First-principles data

DFT-PBEsol predicts that a neutral O vacancy (site 6 of 6) in K3NdP2O8 (P21/m) (28-atom cell) has an average outward breathing displacement of the defect's nearest neighbours of -0.135 Å and a largest displacement of a host atom of 0.194 Å. DFT-PBE predicts that the neutral point defect v_Ba in cubic BaCl2 (24-atom cell) has an average outward breathing displacement of the defect's nearest neighbours of 0.091 Å and a largest displacement of a host atom of 0.091 Å. DFT-PBEsol predicts that the neutral point defect v_Ge (next to 1 Cd and 2 Ge) in Ba2SrCdGe4Si (Cm, No. 8) (27-atom cell) has an average outward breathing displacement of the defect's nearest neighbours of -0.027 Å and a largest displacement of a host atom of 0.236 Å. DFT-PBEsol gives the neutral point defect Ge_C (site 2 of 2) in ordered Ge0.5Si4.5C (Pm, No. 6) (24-atom cell) an average outward breathing displacement of the defect's nearest neighbours of 0.299 Å and a largest displacement of a host atom of 0.330 Å. DFT-PBE predicts that the neutral point defect v_Si in ordered NiGe0.5Si0.5 (Pmm2, No. 25) (32-atom cell) has an average outward breathing displacement of the defect's nearest neighbours of -0.038 Å and a largest displacement of a host atom of 0.152 Å. DFT-PBEsol gives the neutral point defect Mg_Zn (next to 1 S and 3 Se) in ordered Mg0.5Zn0.5S0.75Se0.25 (P3m1, No. 156) (32-atom cell) an average outward breathing displacement of the defect's nearest neighbours of 0.078 Å and a largest displacement of a host atom of 0.109 Å. DFT-PBEsol predicts that the neutral point defect Ga_Al (site 2 of 3) in ordered Ga0.5Al1.5O3 (R3, No. 146) (40-atom cell) has an average outward breathing displacement of the defect's nearest neighbours of 0.050 Å and a largest displacement of a host atom of 0.063 Å. DFT-PBEsol predicts that the neutral point defect v_Ga in GaBSb2 (R3m, No. 160) (28-atom cell) has an average outward breathing displacement of the defect's nearest neighbours of -0.349 Å and a largest displacement of a host atom of 0.438 Å. DFT (r2SCAN) predicts that the neutral point defect v_Te (next to 2 Cd and 2 Mg) in MgCdHgTe3 (Imm2, No. 44) (30-atom cell) has an average outward breathing displacement of the defect's nearest neighbours of -0.142 Å and a largest displacement of a host atom of 0.904 Å. DFT-PBEsol predicts that the neutral point defect v_Ti in TiTaW (Imma, No. 74) (36-atom cell) has an average outward breathing displacement of the defect's nearest neighbours of -0.203 Å and a largest displacement of a host atom of 0.283 Å. rVV10 predicts that the neutral point defect v_Te (next to 3 Sb) in GeSb2Se2Te2 (R3m, No. 160) (28-atom cell) has an average outward breathing displacement of the defect's nearest neighbours of -0.180 Å and a largest displacement of a host atom of 0.390 Å. DFT-PBE predicts that the neutral point defect Hf_W in HfWO4 (P4/mmm, No. 123) (24-atom cell) has an average outward breathing displacement of the defect's nearest neighbours of 0.034 Å and a largest displacement of a host atom of 0.045 Å. PBE+D3(BJ) predicts that the neutral point defect v_Se (site 2 of 3) in Sb2SeTe2 (P1, No. 1) (30-atom cell) has an average outward breathing displacement of the defect's nearest neighbours of -0.121 Å and a largest displacement of a host atom of 0.258 Å. DFT-PBEsol predicts that the neutral point defect v_Al in ordered Ga0.5Al0.5P (P-4m2, No. 115) (32-atom cell) has an average outward breathing displacement of the defect's nearest neighbours of -0.134 Å and a largest displacement of a host atom of 0.135 Å. DFT (r2SCAN) predicts that a neutral Re-on-Hf antisite in HfRe2 (P63/mmc) (36-atom cell) has an average outward breathing displacement of the defect's nearest neighbours of -0.022 Å and a largest displacement of a host atom of 0.090 Å. DFT (r2SCAN) gives the neutral point defect v_Ti in TiTaSi4 (P21/m, No. 11) (24-atom cell) an average outward breathing displacement of the defect's nearest neighbours of -0.091 Å and a largest displacement of a host atom of 0.140 Å.